Calculated properties

Calculations on beta-magnesium arsenide (P-3m1) with HSE06 with spin-orbit coupling where it matters, averaged at 300 K yield an average hole effective mass (HSE06) of 0.30 m_e.